DFT results

Q: What does r2SCAN meta-GGA give for a neutral Si self-interstitial (Si$_{i}$) in BaMg$_2$PtSi (I4mm) (periodic cell with 25 atoms) (remark: doubtful: the average over energy may be far from the value at the Fermi level itself, and can even change the other way)?
A: The N(E) within ~0.4 eV of E$_F$ is 0.367 states/eV per atom.

Q: What does MS-PBEl give for a neutral Sr-site vacancy (VSr) in SrPt$_3$Si$_2$ (P6$_3$/mmc) (periodic cell with 36 atoms) (remark: doubtful)?
A: The N(E) within ~0.4 eV of E$_F$ is 0.417 states/eV per atom.

Task: estimate the rVV10 result for Br substituting for Se (BrSe) (next to 3 Zr) in Zr$_2$TiSe$_3$Te$_3$ (Cm) (substituted fraction x = 1/9).
Answer: N(E) within ~0.4 eV of E$_F$ 0.438 states/eV per atom

Task: estimate the HISS result for neutral Ca on the Pt site (CaPt) (next to 2 Ca and 5 La) in CaLa$_3$Pt$_2$ (Pmc2$_1$) (periodic cell with 24 atoms).
Answer: N(E) within ~0.4 eV of E$_F$ 0.729 states/eV per atom

Task: estimate the HSEsol result for a neutral C vacancy (next to 1 Nb and 5 Ta) in Ta3NbV2C6 (P4mm) (48-atom cell).
Answer: N(E) within ~0.4 eV of E$_F$ 0.339 states/eV per atom

Q: What does HSE06 hybrid DFT give for Br substituting for B (3-fold site) in Ta3B4 (Immm) (1 in 20)?
A: The N(E) within ~0.4 eV of E$_F$ is 0.294 states/eV per atom.

Q: What does r2SCAN+SOC give for a neutral vanadium-site vacancy (v$_{V}$) (6-fold site) in V$_9$W$_4$ (R$\bar{3}$m) (periodic cell with 52 atoms)?
A: The N(E) within ~0.4 eV of E$_F$ is 0.853 states/eV per atom.

Q: What does MS-PBEl give for a neutral S interstitial in Ti3InS6 (P-3m1) (30-atom cell) (remark: doubtful: the cells may differ in a second way, such as a distortion that only some of them made, so their differences needn't come from the stated change)?
A: The N(E) within ~0.4 eV of E$_F$ is 0.332 states/eV per atom.

Q: What does GGA-PBEsol give for LaAu$_4$AgGa$_2$ (R$\bar{3}$m) (remark: doubtful)?
A: The N(E) within ~0.4 eV of E$_F$ is 0.356 states/eV per atom.

Task: estimate the mBEEF result for Ni$_3$GeSe$_4$ (I$\bar{4}$2m).
Answer: N(E) within ~0.4 eV of E$_F$ 0.776 states/eV per atom

Task: estimate the r2SCAN meta-GGA result for Al substituting for Ni (AlNi) in NiTeO (P4/nmm) (substituted fraction x = 1/8) (remark: doubtful: it relaxed to a cell whose proportions differ from the given one's by over 8%).
Answer: N(E) within ~0.4 eV of E$_F$ 0.237 states/eV per atom, degree of spin polarisation around E$_F$ 4.69 %, total spin moment m$_s$ of the cell 13.02 μ_B and maximum local spin moment 1.583 μ_B

Task: estimate the r2SCAN meta-GGA result for MnFeGa (I4mm).
Answer: N(E) within ~0.4 eV of E$_F$ 1.016 states/eV per atom, degree of spin polarisation around E$_F$ -23.44 % and maximum local spin moment 2.783 μ_B

Task: estimate the r2SCAN meta-GGA result for Fe$_4$CoPd$_2$Ni (P4/mmm).
Answer: N(E) within ~0.4 eV of E$_F$ 0.712 states/eV per atom, degree of spin polarisation around E$_F$ -65.14 % and maximum local spin moment 3.135 μ_B

Q: What does GGA-PBEsol give for a neutral O-site vacancy (VO) in MgCu$_6$O$_8$ (Fm$\bar{3}$m) (periodic cell with 30 atoms)?
A: The N(E) within ~0.4 eV of E$_F$ is 0.481 states/eV per atom.

Q: What does rSCAN give for Zr3Ti2NbN6 (P3m1)?
A: The N(E) within ~0.4 eV of E$_F$ is 0.377 states/eV per atom.

Q: What does GGA-PBEsol give for Au$_8$CuSn$_2$ (C2/m)?
A: The N(E) within ~0.4 eV of E$_F$ is 0.324 states/eV per atom.

Q: What does r2SCAN meta-GGA give for Co3NiAg2Sb8 (Cm)?
A: The N(E) within ~0.4 eV of E$_F$ is 0.490 states/eV per atom.

Q: What does HSE06 hybrid DFT give for a sheet of Mn2Ga2Se5 (remark: not the ground state)?
A: The N(E) within ~0.4 eV of E$_F$ is 0.019 states/eV per atom and the maximum local spin moment is 4.615 μ_B.

Q: What does vdW-DF2 give for Li substituting for Pd (LiPd) in Co$_2$PdNi$_2$ (R3m) (dopant: Li, 14.3%)?
A: The N(E) within ~0.4 eV of E$_F$ is 1.231 states/eV per atom, the degree of spin polarisation around E$_F$ is -61.37 %, the total spin moment m$_s$ of the cell is 32.7 μ_B and the maximum local spin moment is 1.672 μ_B.

Task: estimate the r2SCAN meta-GGA result for FeNi$_2$S$_4$ (I4$_1$/amd).
Answer: N(E) within ~0.4 eV of E$_F$ 0.552 states/eV per atom

Task: estimate the HISS result for Y6Ga2Al (P-62m).
Answer: N(E) within ~0.4 eV of E$_F$ 0.898 states/eV per atom

Task: estimate the BEEF-vdW result for Ca$_5$Pd$_4$Au (P4/mmm).
Answer: N(E) within ~0.4 eV of E$_F$ 0.371 states/eV per atom

Q: What does DFT-LDA give for neutral Ti on the Ir site (TiIr) in TiIrSi (Pnma) (periodic cell with 24 atoms) (remark: doubtful: the average over energy may be far from the value at the Fermi level itself, and can even change the other way)?
A: The N(E) within ~0.4 eV of E$_F$ is 0.659 states/eV per atom.

Q: What does MS-PBEl give for C substituting for N (site 4 of 4) in Ta3W4N7 (P-6m2) (14.3% C)?
A: The N(E) within ~0.4 eV of E$_F$ is 0.320 states/eV per atom.